Computed values

MS2 predicts that In₃Au [No. 225] has a near-Fermi-level density of states (DOS, window half-width ≈ 0.2 eV) of 0.395 states/eV per atom.
DFT (r2SCAN) predicts that PbSi₅Ge₆ [No. 156] (+1.5% uniaxial deformation along [0001]) has a volume of 23.0 Å^3/atom.
DFT (LDA) gives In6N5P [P3m1] (+1.6% biaxial strain in the (0001) plane, other dimensions held) a near-Fermi-level density of states (DOS, window half-width ≈ 0.4 eV) of 0.067 states/eV per atom.
DFT-PBEsol predicts that SnWO₅ [No. 107] (remark: doubtful) has a hole effective mass (harmonic mean over directions) of 1.558 m_e.